crystal  symmetry  system  method  result
Pt3S2Te3Se  -  isolated sheet  PET-MAD-S 1.6 (machine-learned potential)  energy of formation -0.40 eV/atom
SrSiV2O8  No. 147  -  PET-OMat-S (machine-learned potential)  elastic constant C44 37.40 GPa; Poisson's ratio (Hill average) 0.288; longitudinal speed of sound in a polycrystal 6.422 km/s; transverse speed of sound in a polycrystal 3.504 km/s; elastic Debye temperature 483.2 K